Computed values

Crystal & Symmetry & Case & Theory & Remark & Result \\
\hline
3C-SiC & F-43m & interstitial Pt, charge +2, no free-carrier scattering, 1e20 defects/cm³ & HSE06 (partly with r²SCAN force constants) + T-matrix and Boltzmann transport & the same calculation in r2SCAN missed its lab check on dopants that give free carriers; the defect's scattering is probably a little low; may not be converged in the phonon mesh; from a small supercell, whose images affect the defect strongly & lattice thermal conductivity at 300 K (free paths limited by boundaries to 20 nm) 27.2 W/(m K); lattice thermal conductivity at 300 K (free paths limited by boundaries to 100 nm) 53.1 W/(m K); lattice thermal conductivity at 300 K (free paths limited by boundaries to 1000 nm) 75.4 W/(m K) \\
aqueous cleavage of the Sn-O bond of Sn(CH$_{3}$)(OH)$_{2}$-OSn(OH)$_{2}$CH$_{3}$ (a cluster model of a tin-oxo resist) by H$_{2}$PO$_{4}$⁻ & - & microsolvated by 3 extra waters, 1 mol/L etchant, metal binds the entering ligand first & ωB97M-V/SMD//B3LYP-D4 & this method missed its lab check; rough, as its top isn't a saddle; the metal has fewer neighbors than in many solids, so may react far more easily than its film; the metal may hold too few waters; ωB97M-V's barriers on metals are below measured ones; forms with a further bridge, which can be much lower, were left out & gas-phase electronic part of the Gibbs energy barrier at 25 °C -30.7 kJ/mol; continuum solvation part of the Gibbs energy barrier at 25 °C 62.2 kJ/mol; zero-point part of the Gibbs energy barrier at 25 °C -6.9 kJ/mol; thermal enthalpy part of the Gibbs energy barrier at 25 °C 1.1 kJ/mol \\
MgO & - & Ga$_{Mg}$–B$_{Mg}$ center, charge 0, atom: Ga with 4 O at 1.87 to 2.42 Å and 1 B at 1.91 Å, part of the defect & PBEsol ΔSCF on r²SCAN geometries & such values missed their lab check, which had only other elements & core-level Ga 2p binding-energy shift (relative to Ga on Mg's site at charge +1) -0.90 eV \\
sublimation Mg2(C10H18N2P)4(s) → Mg2(C10H18N2P)4(g) (C10H18N2P has SMILES CC(C)(C)c1n[n-]c(C(C)(C)C)p1) & - & molecular crystal, P21/c, Z = 2 (primitive cell), ordered model of the disordered structure & PBE0-D4//rev-vdW-DF2 & the same calculation in rev-vdW-DF2 missed its lab check on differences between like compounds & static sublimation energy (no vibrations) 191.2 kJ/mol; sublimation enthalpy at 298 K (estimated as the static energy minus 2RT) 186.2 kJ/mol; D4 dispersion part of the static sublimation energy 212.6 kJ/mol \\
aqueous cleavage of the Ge-Ge bond of GeH2-Ge on an edge of a ten-atom cage cut from germanium and capped with H, as on a (100) face (a cluster model of germanium) by HF & - & explicit solvation by 3 extra waters, 1 molar etchant, direct channel, not via an adduct & B3LYP-D4/C-PCM & this method missed its lab check; ωB97M-V's barriers for Ge and SiGe are far above those from measured etch rates & Gibbs energy rise at 25 °C (between the two points that set ωB97M-V's barrier) 173.1 kJ/mol \\
amorphous In-Zn oxide (In:Zn = 2:1) & - & In atom (bonded to 5 O; to 6 O without the defect; 2.36 Å from the defect) at an O vacancy (charge 0; the missing O was bonded to 3 In and 1 Zn; nearest metals In at 1.6 Å, In at 2.1 Å, In at 2.4 Å, Zn at 2.7 Å and In at 3.7 Å) & HSE06 on r²SCAN geometries & such values missed their lab check, which had only other elements; a learned potential made the glass; it may ionize in a larger cell & quadrupole coupling C_Q of ¹¹⁵In 238 MHz \\
rutile SnO2 & P42/mnm & Ru on Sn's site, charge +1, spin 3/2, about D2h symmetry, nucleus: Ru with 6 O at 1.95 to 1.98 Å, part of the defect and with the most spin & PBEsol on HSE06 geometries & not checked against measurements & quadrupole coupling eQVzz/h of ¹⁰¹Ru 43.1 MHz \\
a-GaZnO (Ga:Zn = 1:1) & - & Ga atom (neighbours O at 1.81, 1.82, 1.83 and 1.86 Å; nearest metal Zn at 2.81 Å; 2.29 Å from the defect) at interstitial H (charge +1; as a hydroxyl; nearest metals Ga at 2.3 Å, Ga at 2.3 Å, Zn at 2.4 Å, Ga at 2.7 Å and Zn at 3.0 Å) & DFT (r2SCAN) & such values missed their lab check; a learned potential made the glass; includes a lasting rearrangement of the glass & quadrupole coupling C_Q of ⁷¹Ga -14.4 MHz; field-gradient asymmetry η 0.47 \\
amorphous phase of In-Ga-Zn-O with 1:3:2 cation stoichiometry & - & O atom (bonded to 2 Ga and 2 Zn; 3.48 Å from the defect) at interstitial H (charge -1; as a hydroxyl; nearest metals Zn at 2.4 Å, Ga at 2.4 Å, In at 2.7 Å, Zn at 2.8 Å and Zn at 2.8 Å) & HSE06 on r²SCAN geometries & such values missed their lab check; a learned potential made the glass; metals trap two of the electrons, and in HSE06 such forms are almost never as stable as charge +1 & quadrupole coupling C_Q of ¹⁷O 3.15 MHz \\
Si(110) surface capped with one H per outermost atom and then modified by adding HF at an areal density of 0.8 nm⁻² & - & recoil ejection of H from the surface, momentum imparted along the outward normal to H lying 1.14 Å below the uppermost atom and held to the surface by 1 H-Si bond, 1.25 nm² surface cell at 0 K & r²SCAN molecular dynamics & this method missed its lab check on differences between elements' cohesive energies; from the kinematics of one elastic head-on hit from behind, so not a sputtering threshold & minimum He ion energy to give the threshold recoil 6.07 eV; minimum Ne ion energy to give the threshold recoil 21.5 eV; minimum Ar ion energy to give the threshold recoil 40.6 eV; minimum Kr ion energy to give the threshold recoil 83.1 eV; minimum Xe ion energy to give the threshold recoil 129 eV; minimum electron energy to give the threshold recoil 1.79 keV \\
amorphous phase of In-Ga-Zn-O with 2:3:1 cation stoichiometry & - & O atom (bonded to 2 In, 1 Ga and 1 Zn; 3.54 Å from the defect) at interstitial H (charge +1; as a hydroxyl; nearest metals Ga at 2.3 Å, Zn at 2.5 Å, In at 2.6 Å, Ga at 3.0 Å and In at 3.2 Å) & DFT (r2SCAN) & not checked against measurements; a learned potential made the glass; without the cell's charged background, about 0.2 eV higher per unit of positive charge; with the core hole its sign may differ & initial-state O 1s binding-energy shift (relative to its element's mean in the defect-free film) 0.11 eV; initial-state O 1s binding-energy shift (relative to the same atom without the defect) 0.15 eV \\
amorphous Ta$_{2}$O$_{5}$ with 4.7 OH groups/nm² & - & N atom (in C6H16HfN2; bonded to 2 C and Hf; one of 2 alike) of the adsorbed product of the step O-H* + O-Hf(NEtMe)3* → (O)2Hf(NEtMe)2* + HNEtMe (earlier: Hf(NEtMe)4 binds at O-H and loses NEtMe as HNEtMe), 0.79 nm⁻² coverage & HSE06 ΔSCF on r²SCAN+rVV10 geometries & not checked against measurements; one small patch, and a learned potential made the glass; the surface is metastable, as it has a lower form; the product may have lower forms & core-level N 1s binding-energy shift (relative to N bonded to 2 C and Hf in gaseous Hf(NEtMe)4) -0.35 eV \\
Si dangling bond (backed by three Si) with added F near the interface of HfO2/SiO2 on Si(001) (model 2) & - & interface 1 (SiO$_{2}$ on the upper Si(001) face), 0.8 Å into the Si & hybrid DFT (HSE06) & one site in one model; the site was built around H, so may be tight; a lower structure may be missing; not checked against measurements & binding energy (positive if bound) relative to interstitial F 6.6 Å into the Si (Fermi level at the VBM of Si) 2.40 eV; binding energy (positive if bound) relative to interstitial F 6.6 Å into the Si (Fermi level at mid-gap of Si) 3.01 eV; binding energy (positive if bound) relative to interstitial F 6.6 Å into the Si (Fermi level at the CBM of Si) 2.73 eV \\
CH$_{3}$ on Al-terminated RuAl(100) with 2.5 acac nm⁻² preadsorbed & - & 1.61 nm² cell, acac: acetylacetonate & RPBE//rev-vdW-DF2 & the same calculation in rev-vdW-DF2 missed its lab check on clean surfaces; the clean surface's cell may differ in width & change in adsorption energy from the clean surface (positive if weaker) 0.16 eV \\
protonolysis of SiI(CH$_{3}$)$_{2}$(N(CH$_{3}$)$_{2}$) by HI in the gas phase, yielding SiI$_{2}$(CH$_{3}$)(N(CH$_{3}$)$_{2}$) and CH$_{4}$ & - & - & ωB97X-D3(BJ) & - & Si-C distance (reacting bond in the first reactant) 1.86 Å; Si-C Mayer bond order (reacting bond in the first reactant) 1.18; Hirshfeld charge on the Si in the first reactant 0.37 e; H-I distance (reacting bond in the second reactant) 1.61 Å; H-I Mayer bond order (reacting bond in the second reactant) 0.99 \\
diffusion of the pair of substitutional Ti and a vacancy on Ni sites in bulk CsCl-type NiAl & - & - & DFT (PBEsol) & not checked against measurements & migration barrier 2.73 eV \\